Crystal  Space group  System  Theory  Remark  Result
gas-phase dissociative electron attachment e⁻ + Ga(NH2)(NHtBu)2 → Ga(NHtBu)2⁻ + NH2  -  -  PBE0-D3(BJ)//ωB97X-D3(BJ)  not checked against measurements  0 K thermochemical threshold energy 2.14 eV
CoAl  Pm-3m  (111) surface, 16.3 Å slab, relaxed in the 1×1 cell, cut between atomic planes 0.81 Å apart, with Al outermost on one side and Co on the other, on the side cut with Co outermost, for the outermost Co atom  DFT-r2SCAN  -  outward displacement from the ideal bulk position -0.16 Å; QTAIM atomic charge -1.25 e
amorphous In2O3  -  hydroxyl's H at interstitial H (charge -1; with two electrons trapped on metals)  HSE06 on r2SCAN geometries  such values missed their lab check, which had only other elements; a learned potential made the glass; most sites may ionize in a larger cell; some sites aren't minima in HSE06; most sites include a lasting rearrangement of the glass; most sites are probably less stable than at charge +1  magnitude of the ²H NQCC C_Q, 35-site average 0.237 MHz; lower end of the range of ²H C_Q magnitudes at 35 sites 0.140 MHz; ²H nuclear quadrupole coupling constant C_Q (absolute value, maximum over 35 sites) 0.305 MHz; SD (1σ) of abs(C_Q) for ²H over 35 sites 0.049 MHz; mean abs(C_Q) of ²H over 4 sites where the attached O is coordinated by 2 In 0.269 MHz; mean abs(C_Q) of ²H over 30 sites where the attached O is coordinated by 3 In 0.232 MHz
surface-hydroxylated m-ZrO2(-111) (4.5 OH_br/nm²)  -  O atom (bonded to C; accepting an H bond from O) of intact adsorbed RuCpEt(CO)2, at a coverage of 0.75/nm²  PBEsol ΔSCF on r2SCAN+rVV10 geometries  its lab check passed, but had no case like this  O 1s BE (vs. E_vac of the adsorbate-free surface, one-point calibration to experiment) 538.48 eV; O 1s binding energy shift relative to the substrate peak 3.65 eV
isolated slab of 6 cation layers cut parallel to the (100) plane of β-Ga2O3 (space group C2/m)  -  indexed on a 12.2 × 3.0 × 5.8 Å cell, 2×1 cell, bare, doped with 2 N for O and 1 O vacancy per 35 Å² cell, dopants in the outermost cation layer  r2SCAN on r2SCAN+rVV10 geometries  not checked against measurements  nitrogen doping energy ΔE for film + NH3 → doped film + H2O 2.304 eV per N; doping-induced change in the vacuum level difference (dopant-side surface minus opposite surface) 0.77 eV
one HF molecule on free-standing graphene with a four-atom hole (one C and its three neighbours)  -  in its physisorption well  r2SCAN+rVV10  -  vertical distance from the center of mass (COM) to the sheet's midplane 2.50 Å; centre-of-mass distance from the centre of the defect measured parallel to the sheet 0.46 Å; angle between the line from the molecule's F to its H and the normal that points away from the sheet 134 degrees; sum of the net atomic Bader charges in the molecule -0.04 e; d_min(H_mol–C_sheet) 2.25 Å; H-F bond length in the molecule 0.938 Å
a-In–Ga–Zn–O with cation ratio In:Ga:Zn = 1:4:1  -  In atom (neighbours O at 2.03, 2.09, 2.14, 2.24 and 2.46 Å; nearest metal Ga at 3.19 Å; 2.17 Å from the defect) at an O vacancy with one H 2.3 Å away (charge 0; as H on metal; the missing O was bonded to 1 In and 2 Ga; the metals nearest to the vacant site are Ga at 1.7 Å, Ga at 2.0 Å, In at 2.2 Å, Zn at 3.1 Å and Ga at 3.2 Å)  DFT-r2SCAN  a learned potential made the glass; this form is never the stable one in HSE06  s-orbital spin population in the atom's PAW sphere 0.007 electrons; on-site p spin magnetisation within the PAW radius 0.005 electrons; n_d↑ − n_d↓ in the atom's PAW sphere 0.003 electrons
transition state for hydrolysis of the Cd-S bond of the Cd(OH)(H2O)2-SH cluster model of CdS in water  -  3 further explicit waters, in pure water, hydrolysis; at this point: Cd-S breaks  B3LYP-D4/C-PCM  -  Cd–S distance to the leaving group 3.503 Å; imaginary-mode frequency ν_i (magnitude) 59 cm-1
elementary step Pt(cyclo[CH2CH2CHCHCH2CHCHCH])(ads) → Pt(ads) + cyclo[CH2CH2CHCHCH2CHCHCH](ads) on the Pt(111) surface  -  -  RPBE//rev-vdW-DF2  this method puts whole depositions too far uphill  reaction energy with each species adsorbed separately 0.91 eV
Si0.5Ge0.5(100) with all dimers as OH–Si–Ge–H, alternating in orientation along the row  -  C atom (in C5H13AlO; bonded to H, O and 2 C) of reacted AlMe2(OiPr) (turned into C5H14AlO2 (with OH from the slab, on Si)), at a coverage of 0.82/nm²  PBEsol ΔSCF on r2SCAN+rVV10 geometries  not checked against measurements; one random arrangement of the alloy; other products may be lower; less sure, as electrons probably drifted into a level that the hole pulls down  chemical shift of the C 1s binding energy against C with H, O and 2 C neighbours in a free dimethylaluminium isopropoxide (DMAI) molecule -0.99 eV
uncoated ZrN(100) substrate  -  ordered monolayer of the amine C8H19N (R-NH2 → RNH2*, R = octyl), packing density 3.18 molecules/nm², 1 per supercell  BEEF-vdW on rev-vdW-DF2 geometries  not checked against measurements  energy of reaction per attached molecule starting from the unfunctionalised substrate and the gas (negative if downhill) -1.22 eV; bare-substrate work function 2.70 eV
HfSiO4  I41/amd  N on O's site next to N on O's site, charge +1, spin 1/2, about C1 symmetry, nucleus: Si with 3 O at 1.62 Å and 1 N at 1.76 Å, 2.56 Å from the atom with the most spin  DD-PBE0 on HSE06 geometries  a lower, rearranged state exists; the isotropic part lacks core polarization  A_iso(²⁹Si) -62.7 MHz; A_dip(²⁹Si) (A∥ = A_iso + 2A_dip) -6.68 MHz
monoclinic HfO2  #14  Va_O–Va_Hf complex, O sublattice position coordinated by 3 Hf atoms, mean separation 2.08 Å, total spin magnetization 1 μB (charge state -1), 0 μB (charge state -2)  DFT-HSE06  one charge is never the lowest (negative U); such values missed their lab check  structural relaxation energy of the q = -1 state from the atomic positions of the q = -2 state 1.26 eV; HR factor, q = -1, starting at the q = -2 geometry 37; ħω_eff, charge state q = -1, along the -1/-2 configuration coordinate 29 meV; structural relaxation energy of the q = -2 state from the atomic positions of the q = -1 state 1.65 eV; HR factor, q = -2, starting at the q = -1 geometry 46; ħω_eff, charge state q = -2, along the -1/-2 configuration coordinate 32 meV
a regular Si-Si bond with added F near the interface of SiO2 on Si0.75Ge0.25(001) strained to Si  -  1.6 Å into the Si0.75Ge0.25 from interface 1  DFT-r2SCAN  one site in one model; its depth differs with its charge; not checked against measurements  energy released on binding a free F atom, with the defect in charge state 0 both before and after 3.67 eV; binding energy relative to an isolated F atom with the Fermi level at the conduction band minimum of Si0.75Ge0.25 (positive = bound) 4.11 eV
the aqueous oxidation of the Ge-Ge bond of GeH2(GeH3)-GeH3 (a cluster model of germanium) by peracetic acid  -  3 further explicit waters, etchant at 1 mol/L, one-step oxidation  ωB97M-V/C-PCM//B3LYP-D4  this method missed its lab check; probably too high, as this functional overestimates saddles with a long O-O bond; ωB97M-V's barriers for Ge and SiGe are far above those from measured etch rates  log10 of the pseudo-first-order Eyring rate constant per bond in s⁻¹ at 25 °C and 1 mol/L etchant -15.4
the gas-phase ligand exchange TiH3Cl + SiH4 → TiH4 + SiH3Cl  -  -  ωB97M-V//ωB97X-D3(BJ)  -  Eckart tunneling coefficient of the highest-lying transition state at 100 °C 1; Eckart tunneling coefficient of the highest-lying transition state at 200 °C 1; Eckart tunneling coefficient of the highest-lying transition state at 300 °C 1; Eckart tunneling coefficient of the highest-lying transition state at 400 °C 1
reaction SiH* → H* + Si* on Si-terminated Mo3Si(110) precovered with 14.8 Si per nm²  -  surface cell area 1.35 nm²  rev-vdW-DF2  the layer has a lower arrangement that the search missed  length of the breaking Si-H bond in the transition state 1.87 Å; transition-state imaginary-mode wavenumber with immobile slab atoms, sign dropped 802 cm-1; transition-state net Bader charge of the adsorbate -0.10 e; ZPE correction to E_a,fwd -0.10 eV
thermal ALD of Al3Ta on Al-terminated Al3Ta(110) from Ta((CH3)3CN)(N(CH3)2)3, then Al(CH3CH(CH2)CH3)3  -  doses: 10 Pa for 2 s then 100 Pa for 10 s, with 5 s purges  a mean-field microkinetic model on rev-vdW-DF2 (worse than guessing on published processes)  this model missed its lab check; growth from the precursor alone may be false; the model has no sink for the precursor's carbon, so any that stays limits growth; saturation is unsure, as dense layers rebuild the surface; the cycles deposit an excess of the co-reactant's metal, with solid AlN favoured; the co-reactant alone keeps depositing its own metal; not yet steady  net Al gain per ALD cycle at a substrate temperature of 200 °C 300 atoms/nm²
Ir  Fm-3m  adsorbed atomic Cl on the (111) surface, unreconstructed, with the B step (close-packed, with a triangular microfacet), on the vicinal (332) surface with terraces 12.5 Å wide, one Cl per 8.1 Å of step  RPBE on rescaled PBEsol geometries  the same calculation in r2SCAN+rVV10 missed its lab check  E_terrace − E_step (total energies at the most stable site of each kind, positive if the step is preferred) 0.65 eV; change in step formation energy per unit length when Cl moves from a terrace site to a step site -78 meV/Å; log₁₀(θ_step/θ_terrace) for the most favorable step and terrace sites in the dilute Boltzmann limit at 25 °C 10.9; log₁₀(θ_step/θ_terrace) for the most favorable step and terrace sites in the dilute Boltzmann limit at 200 °C 6.9; log₁₀(θ_step/θ_terrace) for the most favorable step and terrace sites in the dilute Boltzmann limit at 400 °C 4.8
hexagonal SiC  #186  Si_C at a 90° C-core Shockley partial on the (0001) basal plane, 4H polytype, Burgers vector 1/3⟨1-100⟩, line along ⟨11-20⟩, glide plane (0001), core structure: glide set, with the single-period reconstruction, one defect per 12.3 Å of line  DFT-r2SCAN  -  shortest bond length of Si at the dislocation core in the 0 charge state 1.88 Å; Löwdin Q(Si), core site, charge state 0 0.19 e; separation between the most favourable binding site and the centre of the dislocation core in charge state 0 0.6 Å; excess Voronoi volume of its most stable site in the clean dislocation core, for charge state 0 -7.6 %
HCO adsorbed on Ru(0001) precovered with 2.9 PF3 per nm²  -  1.02 nm² cell  RPBE//rev-vdW-DF2  the same calculation in rev-vdW-DF2 missed its lab check on clean surfaces; an adsorbed state may be short-lived  adsorption energy difference from the bare surface (positive if weaker) 0.09 eV
W solute at the fcc Cu Σ3 (112)[1-10] STGB  -  substitutional at Cu site, 1.6 solute atoms/nm²  LAK + Landauer transport  the same calculation in r2SCAN missed its lab check on pure metals' clean boundaries; may not be converged  added area-specific resistance vs. the undoped boundary 0.579 fΩ m²; AR 0.688 fΩ m²; mean probability of electron backscattering at the interface 43.6 %; Landauer conductance divided by cross-sectional area 0.6333 ×10¹⁵ S/m²
bare (110)-oriented Mo  -  band of the Mo-O stretch of O bonded to C and three Mo (the higher in wavenumber of 2 such; one mode per cell) at the reacting site before the step OMe* → O* + CH3* (earlier: OMe is adsorbed alone), cell area 1.1 nm²  r2SCAN+rVV10  not checked against measurements  IR intensity per cell with the field normal to the surface 0.0 km/mol
hydroxylated α-Al2O3(0001), with 15.3 bridging OH per nm²  -  reaction O-H* + O-Zr(NEtMe)3* → (O)2Zr(NEtMe)2* + HNEtMe (later ligand exchange; following O-H* + Zr(NEtMe)4 → O-Zr(NEtMe)3* + HNEtMe; the grafted Zr is bonded to one O and two OH of the surface), 1.37 nm² cell  r2SCAN+rVV10  -  computed E_LUMO − E_HOMO of the thin slab before the step (surface states counted) 3.72 eV; computed thin-slab E_g at the TS including surface states 3.78 eV; computed thin-slab band gap including surface states after the reaction and removal of any gaseous product 3.32 eV
fluorinated h-La2O3(0001) with F, rearranged, in which 1.7 O/nm² have each become 2 F  -  1.20 nm² surface cell  r2SCAN+rVV10  -  valence band edge of the top half of the slab, referenced to the vacuum level -6.60 eV; LUMO level of the upper half of the slab relative to vacuum -1.41 eV
oxygen vacancy in amorphous gallium–zinc oxide (Ga:Zn atomic ratio 1:5)  -  number of atoms: 150, sample index: 7  DFT-HSE06  a learned potential made the glass; not checked against measurements; the RPA puts such levels lower in energy  E_C − ε(+2/0) with each charge state at its lowest-energy site -0.15 eV
Be-Ge co-doped wurtzite GaN with 16.7% Be and 16.7% Ge on the cation sites  -  fully relaxed, single Ga32Be8Ge8N48 SQS, single domain  r2SCAN+rVV10  this method missed its lab check  d33 2.0 pm/V; d31 -1.0 pm/V; d15 -2.1 pm/V; d33,f of a substrate-clamped film along the c axis 1.51 pm/V
gas-phase proton-transfer reaction MoF5 + CH3OH → Mo(CH3O)F4 + HF  -  -  ωB97M-V//ωB97X-D3(BJ)  this method missed its lab check on transition metals' reaction enthalpies  reaction enthalpy ΔH_r (298 K) -27.3 kJ mol⁻¹; Gibbs free energy of the products relative to the reactants at 100 °C and 1 bar -19.2 kJ mol⁻¹; Gibbs free energy of the products relative to the reactants at 200 °C and 1 bar -17.0 kJ mol⁻¹; Gibbs free energy of the products relative to the reactants at 300 °C and 1 bar -15.0 kJ mol⁻¹; Gibbs free energy of the products relative to the reactants at 400 °C and 1 bar -13.1 kJ mol⁻¹
a-In–Ga–Zn–O with cation ratio In:Ga:Zn = 3:1:2  -  In atom (bonded to 6 O; 3.86 Å from the defect) at an O vacancy holding one H (charge -1; as H on metal; the missing O was bonded to 1 In and 2 Zn; nearest metals Zn at 1.8 Å, Zn at 2.0 Å, In at 2.1 Å, In at 3.3 Å and Ga at 3.4 Å)  LAK on r2SCAN geometries  such values missed their lab check, which had only other elements; a learned potential made the glass; it may ionize in a larger cell; metals trap two of the electrons, and in HSE06 such forms are almost never as stable as charge +1  ¹¹⁵In NMR quadrupolar coupling parameter C_Q -118 MHz
amorphous In-Ga-Zn oxide (In:Ga:Zn = 1:1:2)  -  O vacancy holding one H (charge 0; as H on metal; the missing O was bonded to 1 In and 2 Zn; nearest metals Zn at 1.7 Å, Zn at 2.0 Å, In at 2.3 Å, Zn at 3.0 Å and Zn at 3.1 Å)  DFT-HSE06  not checked against measurements; a learned potential made the glass; a separate and much higher structure than the next lower charge's  relative energy referenced to the average of the two adjacent charge states (if positive, not stable at any Fermi level) 2.17 eV
surface reaction AlCl3* → AlCl2* + Cl* on the (110) face of NiAl with mixed Al–Ni termination and 2.4 preadsorbed OCH(CH3)CH2N(CH3)2 per nm²  -  1.64 nm² cell, dmap: 1-dimethylamino-2-propoxide  optB88-vdW//rev-vdW-DF2  the same calculation in rev-vdW-DF2 missed its lab check on clean surfaces' barriers; the layer has a lower arrangement that the search missed; the saddle has no imaginary mode on a rigid slab; the layer rearranges into a higher form than its reference, and a lower one may exist  activation barrier relative to the adsorbed reactant 0.08 eV
AlHCl2 on Al-terminated D0₂₃-ZrAl3(110)  -  -  detailed balance with unit sticking on rev-vdW-DF2  this method missed its lab check on binding energies  lg(k_des/s⁻¹) at T = 200 °C -5.3; lg(k_des/s⁻¹) at T = 300 °C -1.4; lg(k_des/s⁻¹) at T = 400 °C 1.2